Computed values

RaAuSeF [P4/nmm, no. 129], -0.5% (110) biaxial strain / GGA-PBEsol / minimum optical phonon frequency ω_min at the Γ point (imaginary modes negative): -55.40 1/cm
SnSi5C6 [Pmm2, no. 25] / LDA / minimum optical phonon frequency ω_min at the Γ point (imaginary modes negative): 139.1 1/cm
CaLaAgCu [F-43m, no. 216] / GGA-PBEsol / minimum optical phonon frequency ω_min at the Γ point (imaginary modes negative): 60.84 1/cm / λep: 0.439 / mean free path of electrons at 300 K: 5.365 nm
Co2SbAsS2 [P2_1, no. 4], +1% uniaxial strain parallel to [001] / r²SCAN / minimum optical phonon frequency ω_min at the Γ point (imaginary modes negative): 128.1 1/cm